DFT results

Compound  Space group  Case  Method  Total energy with respect to the P6/mmm structure [meV atom⁻¹]
simple hexagonal Si  P6/mmm  started as Cmcm  MACE-MPA-0 (machine-learned potential)  0.00
hexagonal CaCu$_{3}$Si$_{2}$  P6$_{3}$/mmc  -  SevenNet-0 (machine-learned potential)  -10.87